## Ca2Pd2Ag (C2/m), Cu substituting for Ag, 1 in 6
vdW-DF2 results
remark: doubtful: it includes the strain energy of another functional's geometry
substitution energy E_sub: 0.1 eV

## YPd2Si (P63/mmc), (10-10) surface, 3.7 Å film
AM05 results
work function Φ: 3.2 eV